Simulation summary

| Crystal | Space group | System | Method | Remark | Surface energy [J/m2] |
|---|---|---|---|---|---|
| TaNb2Mo3 | Amm2 | (110) surface, 7.8 Å film | r²SCAN | - | 3.02 |
| monoclinic MgCd3HgTe5(010) slab | Cm, #8 | 4.6 Å slab | r²SCAN | - | 0.23 |
| orthorhombic LaPdGa4(110) slab | Cmcm, #63 | 8.3 Å slab | PBEsol | - | 1.19 |
| monoclinic Na5InS4(001) slab | P2_1/m, #11 | 15.6 Å slab | PBEsol | - | 0.32 |
| orthorhombic ScAlGe(010) slab | Cmcm, #63 | 19.6 Å slab | PET-MAD-S 1.6 (machine-learned potential) | - | 1.36 |
| tetragonal MoMn2Al(110) slab | P4/mmm, #123 | 6.2 Å slab | vdW-DF-C09 | doubtful: it includes the strain energy of another functional's geometry | 2.86 |
| orthorhombic BaCu2P4(010) slab | Fddd, #70 | 12.6 Å slab | r2SCAN+SOC | doubtful: it includes the strain energy of another functional's geometry | 0.76 |
| orthorhombic Au2Al(010) slab | Cmc2_1, #36 | 13.3 Å slab | r²SCAN | - | 1.19 |
| orthorhombic VCr2Pt8(001) slab | Immm, #71 | 17.3 Å slab | vdW-DF2 | doubtful: it includes the strain energy of another functional's geometry | 1.30 |
| tetragonal NbNi2Al3(110) slab | P4/mmm, #123 | 6.0 Å slab | PET-OMat-S (machine-learned potential) | - | 1.71 |
| trigonal Ca2TeCl2(11-20) slab | P-3m1, #164 | 9.0 Å slab | r²SCAN | - | 0.47 |
| monoclinic Mg2Zn3Al2(010) slab | C2/m, #12 | 10.2 Å slab | optB88-vdW | doubtful: it includes the strain energy of another functional's geometry | 0.85 |
| trigonal CdCo2F6(10-10) slab | P-31m, #162 | 13.4 Å slab | r²SCAN | doubtful: the cell isn't fully relaxed | 0.87 |
| cubic PdZn3(111) slab | Pm-3m, #221 | 8.8 Å slab | r2SCAN+rVV10 | doubtful: it includes the strain energy of another functional's geometry | 1.30 |
| monoclinic Li2Ta3N5(001) slab | C2/m, #12 | 9.6 Å slab | PBEsol | doubtful: the cell's symmetry or starting geometry may have kept it from a lower structure | 2.14 |
| monoclinic V6C5(110) slab | C2/m, #12 | 8.4 Å slab | PET-MAD-S 1.6 (machine-learned potential) | - | 2.91 |
| L10 CoNi(110) slab | - | 10.3 Å slab | MEAM (force field) | - | 1.97 |
| monoclinic Au8Ga2Sb(110) slab | C2/m, #12 | 7.5 Å slab | HSE06 | doubtful: it includes the strain energy of another functional's geometry | 0.58 |
| tetragonal Ta8Au(001) slab | I4/mmm, #139 | 3.4 Å slab | PBEsol | - | 2.89 |
| tetragonal FeRh2Al3(101) slab | P4/mmm, #123 | 8.3 Å slab | PBEsol | - | 2.79 |
| monoclinic MgPb4Se5(010) slab | C2/m, #12 | 8.4 Å slab | MACE-MPA-0 (machine-learned potential) | - | 0.20 |
| cubic NiSi2(311) slab | Fm-3m, #225 | 4.9 Å slab | optPBE-vdW | doubtful: it includes the strain energy of another functional's geometry | 1.40 |
| monoclinic Ta3GeSi5(001) slab | C2, #5 | 19.8 Å slab | rev-vdW-DF2 | doubtful: it includes the strain energy of another functional's geometry | 2.62 |
| FrK2As | Fm-3m | (110) surface, 8.8 Å film | r2SCAN+D4 | - | 0.34 |